crystal & space group & system & functional & cell parameter a [Å] & lattice parameter c [Å] & average nearest-neighbor distance at the 6-coordinate dopant site [Å] & volumetric strain based on volume per atom [%] \\
\hline
Hf3Si2 & P4/mbm & Cu substituting for Hf (6-fold site), 1 in 18 & r²SCAN & 6.987 & 3.648 & 2.709 & -0.698 \\